optB88-vdW predicts that Hf substituting for Ta in Zr3Ta2C5 in C2/m (1 in 6) has an electronic density of states near the Fermi level (within about 0.4 eV) of 0.248 states/eV per atom.